DFT results

With rev-vdW-DF2//r2SCAN+rVV10, we obtain for the reaction [C2H3O2]* + Hf(NEtMe)4 → NEtMe* + [C2H3O2]Hf(NEtMe)3* (Hf(NEtMe)4 = tetrakis(ethylmethylamido)hafnium) at a full inhibitor layer of acetic acid (bound by AcOH → C2H3O2* + ½ H2; 7.4 per nm²) on W(110) (clean surface) (1.48 nm² of surface per supercell) (remark: not checked against measurements; a surface atom is drawn up, over an unknown barrier; from a constrained structure, not a true saddle) a ΔE‡ relative to the separated reactants of 7.79 eV and an activation energy E_a referenced to the adsorbed state of 8.36 eV. With r2SCAN on r2SCAN+rVV10 geometries, we obtain for the reaction Si-O + H2O → Si-OH + H-O of one molecule with one Si-O bond in normal-density amorphous SiO2 generated by bond switching (representative scissile bond of 1.61 Å, attacked Si center 4-fold coordinated by O, departing O 2-fold by Si with a bond angle of 166°) (remark: barely checked against measurements; the glass is a bond-switching model; probably about 0.2 eV too low, to judge by coupled cluster on molecules; the highest of 2 saddles; the attacked bond doesn't fully break; a higher saddle may lie on the way) a relative TS energy ΔE_TS (w.r.t. the gas-phase reactant and guest-free glass) of 1.72 eV and a reaction barrier measured from the molecule's most stable state beside the bond of 1.95 eV. Calculations on the reaction N-H* + HfCp2Cl2 → N-Hf(C5H5)2Cl* + HCl (HfCp2Cl2 = dichlorobis(cyclopentadienyl)hafnium) at a full inhibitor layer of acetic acid (bound by AcOH + NH2* → C2H3O2* + NH3; 4.3 per nm²), less one molecule per cell, on amorphous Si3N4 with 4.3 NH2 and 4.3 NH per nm² (1.16 nm² cell) with optB88-vdW//r2SCAN+rVV10 (remark: not checked against measurements; its edge-sharing tetrahedra may be unusually reactive; one patch of a glass that a learned potential made; the slab has a lower form) yield a ΔE‡ relative to the separated reactants of 1.80 eV, an activation energy E_a referenced to the adsorbed state of 3.05 eV, a change in transition-state energy on inhibition, inhibited minus uninhibited, most favourable site on each surface of 1.93 eV and a ΔE_r for non-interacting reactants going to non-interacting products of 0.74 eV. Calculations on the reaction C2H3O2* + H2 → AcOH + H* at a full inhibitor layer of acetic acid (bound by AcOH → C2H3O2* + ½ H2; 7.6 per nm²) on Ru(0001) (clean surface) (1.57 nm² of surface per supercell) with rev-vdW-DF2//r2SCAN+rVV10 (remark: r2SCAN+rVV10 missed its lab check on layers' densities and losses) yield a ΔE‡ relative to the separated reactants of 1.42 eV, an E(adsorbed products) − E(separated reactants) of 0.86 eV, a ΔE_r for non-interacting reactants going to non-interacting products of 1.55 eV, a reaction energy from the separated reactants to the separated products, with the surface annealed of 1.03 eV and a byproduct desorption energy, E_des of 0.69 eV. With optB88-vdW//r2SCAN+rVV10, we obtain for the reaction [C6H5O]* + MoO2Cl2 → Cl* + [C6H5O]MoO2Cl at a full inhibitor layer of phenol (bound by phenol + OH* → C6H5O* + H2O; 3.6 per nm²), less one molecule per cell, on OH-terminated amorphous Al2O3 (7.2 OH nm⁻²) (1.11 nm² of surface per supercell) (remark: not checked against measurements; one patch of a glass that a learned potential made; the slab has a lower form; the top may be a constrained point on the way into the layer) a ΔE‡ relative to the separated reactants of -0.17 eV. Calculations on the reaction [C2H5O]* + Hf(NMe2)4 → NMe2* + [C2H5O]Hf(NMe2)3 (Hf(NMe2)4 = tetrakis(dimethylamido)hafnium) at a full inhibitor layer of ethanol (bound by EtOH + OH* → C2H5O* + H2O; 5.9 per nm²) on OH-terminated amorphous HfO2 (6.7 OH nm⁻²) (1.19 nm² of surface per supercell) with ωB97M-V//r2SCAN+rVV10 (remark: not checked against measurements; from a constrained structure, not a true saddle; one patch of a glass that a learned potential made) yield a ΔE‡ relative to the separated reactants of 1.32 eV and an activation energy E_a referenced to the adsorbed state of 2.29 eV. With optB88-vdW//r2SCAN+rVV10, we obtain for the reaction Hf(NMe2)4 → Hf(NMe2)3* + NMe2* (Hf(NMe2)4 = tetrakis(dimethylamido)hafnium) at a full inhibitor layer of pivalic acid (bound by tBuCOOH → C5H9O2* + ½ H2; 3.4 per nm²) on Cu(111) (clean surface) (1.48 nm² of surface per supercell) (remark: not checked against measurements; a higher saddle may lie on the way; an unconfirmed saddle; the inhibitors move aside, over an unknown barrier) a ΔE‡ relative to the separated reactants of 1.88 eV and an activation energy E_a referenced to the adsorbed state of 2.67 eV.